Task: estimate the r2SCAN+rVV10 result for Ac2 C2 I1 (space group C2/c, no. 15).
Answer: density of electronic states at ε_F 0.34 per eV per atom

Q: What does HSE06 hybrid DFT give for Al2 As6 Sr5 (space group Pbam, no. 55)?
A: The calculated E_gap is 0.83 eV.